gaseous PdF4 (name: palladium tetrafluoride) was studied in PBE0-D3(BJ)//ωB97X-D3(BJ) (remark: not checked against measurements; the double hybrid and the other functionals disagree), where its vertical ionization energy equals 13.07 eV.
Within CCSD(T)//ωB97X-D3(BJ), gaseous BeS (name: beryllium monosulfide) (remark: not checked against measurements) is found to have a vertical ionization energy of 9.27 eV, an adiabatic ionization energy (AIE) of 9.14 eV, an E(neutral) − E(anion) with both at the neutral equilibrium geometry of 2.24 eV, an adiabatic electron affinity (EA_a) of 2.32 eV and a VDE of the anion of 2.36 eV.